DFT results

compound, space group, theory, valence-band separation Ev1 − Ev2 [eV]
tetragonal Sr2SeO5, I4mm, r2SCAN meta-GGA, 0.56
TlGeBrF2, P21/m, r2SCAN+rVV10, 0.31
tetragonal Na2UF8, I4/mmm, r2SCAN meta-GGA, 0.08
Sr3PbBr8, C222, r2SCAN+rVV10, 0.49